First-principles data

r²SCAN ΔSCF on r²SCAN+rVV10 geometries gives a surface Si atom (bonded to 3 Si, and to S of the adsorbate; 0.3 Å below the adsorbate-free surface's top heavy atom) beside reacted EtSH (split into C2H5S (on Si) and H (on Si)) on bare (100)-oriented silicon surface with asymmetric dimers in a primitive (2×2) pattern (coverage 0.85 per nm²) (remark: its lab check passed, but had no case like this; other products may be lower) a Si 2p3/2 binding energy (referenced to the vacuum level of the adsorbate-free surface, calibrated to one measured line) of 104.86 eV, a Si 2p3/2 core-level shift with respect to the substrate line of 0.62 eV, a Si 2p3/2 CLS in the initial-state approximation, relative to the substrate peak of 0.45 eV and a core-hole screening contribution to the Si 2p3/2 BE shift relative to the substrate signal of 0.17 eV. r²SCAN ΔSCF on r²SCAN+rVV10 geometries predicts that a Si atom (in C6H18N3Si; bonded to 3 N, and to Ni of the surface) of reacted SiH(NMe2)3 (split into C6H18N3Si (on Al and Ni) and H (on Ni)) on bare, unpassivated (110) NiAl (coverage 1.08 per nm²) (remark: its lab check passed, but had no case like this; other products may be lower) has a Si 2p3/2 binding energy (referenced to the Fermi level, calibrated to one measured line) of 101.01 eV. HSE06 ΔSCF on r²SCAN+rVV10 geometries gives a surface Si atom (bonded to 4 O; 2.8 Å below the surface's top heavy atom; one of 7 alike) of α-quartz SiO2(0001) with a geminal silanol surface concentration of 9.7 × 10¹⁴ cm⁻² (remark: its lab check passed, but had no case like this) a binding energy Eb of the silicon 2p3/2 level with respect to the vacuum level on a scale anchored to one measured peak of 108.78 eV and a Si 2p3/2 core-level shift with respect to the substrate line of 0.04 eV. PBEsol ΔSCF on r²SCAN+rVV10 geometries predicts that a surface Si atom (bonded to 3 N, and to N of the adsorbate; 0.1 Å below the adsorbate-free surface's top heavy atom) beside the adsorbed product of the step SiMe3(NMe2) → SiMe3* + NMe2* on clean β-Si3N4(0001) surface (coverage 0.67 per nm²) (remark: its lab check passed, but had no case like this; the surface is metastable, as it has a lower form; the product may have lower forms) has a Si 2p3/2 binding energy (referenced to the vacuum level of the adsorbate-free surface, calibrated to one measured line) of 107.09 eV and a Si 2p3/2 core-level shift with respect to the substrate line of 0.36 eV. r²SCAN ΔSCF on r²SCAN+rVV10 geometries gives a surface Si atom (bonded to 4 Ni and Si, and to C of the adsorbate; 0.1 Å above the adsorbate-free surface's top heavy atom; one of 2 alike) beside intact adsorbed hexafluorobutadiene on clean NiSi(010) (Pnma setting, b the shortest axis) (coverage 0.89 per nm²) (remark: its lab check passed, but had no case like this; the thin slab distorts; the surface is metastable, as it has a lower form; at best metastable, as a reacted form is lower) a Si 2p3/2 binding energy (referenced to the Fermi level, calibrated to one measured line) of 99.28 eV, a Si 2p3/2 core-level shift with respect to the substrate line of -0.28 eV, a Si 2p3/2 CLS in the initial-state approximation, relative to the substrate peak of -0.38 eV and a core-hole screening contribution to the Si 2p3/2 BE shift relative to the substrate signal of 0.10 eV. PBEsol ΔSCF on r²SCAN+rVV10 geometries gives a Si atom (in SiH2; bonded to 2 H, and to 2 O and Zr of the surface) of reacted SiH2I2 (split into SiH2 (on O and Zr), I (on Zr) and I (with no bond to the surface)) on monoclinic ZrO2(-111) hydroxylated to 4.5 bridged OH groups/nm² (coverage 0.75 per nm²) (remark: its lab check passed, but had no case like this; other products may be lower) a Si 2p3/2 binding energy (referenced to the vacuum level of the adsorbate-free surface, calibrated to one measured line) of 106.36 eV. RPBE ΔSCF on r²SCAN+rVV10 geometries predicts that a surface Si atom (bonded to 3 Si and 4 Ti, and to O of the adsorbate; level with the adsorbate-free surface's top heavy atom) beside intact adsorbed acetic acid on bare (001) surface of C54-TiSi2 (coverage 0.64 per nm²) (remark: its lab check passed, but had no case like this; the thin slab distorts; the surface is metastable, as it has a lower form) has a Si 2p3/2 binding energy (referenced to the Fermi level, calibrated to one measured line) of 99.85 eV and a Si 2p3/2 core-level shift with respect to the substrate line of 0.78 eV. r²SCAN ΔSCF on r²SCAN+rVV10 geometries gives a surface Si atom (bonded to 2 Ge, and to 2 F of the adsorbate; level with the adsorbate-free surface's top heavy atom) beside reacted F2 (split into 2 × F (on Si)) on Si0.5Ge0.5(100)-(2×1):H with one H per dimer atom (coverage 0.82 per nm²) (remark: one random arrangement of the alloy; other products may be lower) a Si 2p3/2 binding energy (referenced to the vacuum level of the adsorbate-free surface, calibrated to one measured line) of 106.19 eV, a Si 2p3/2 core-level shift with respect to the substrate line of 2.23 eV, a Si 2p3/2 CLS in the initial-state approximation, relative to the substrate peak of 1.36 eV and a core-hole screening contribution to the Si 2p3/2 BE shift relative to the substrate signal of 0.87 eV.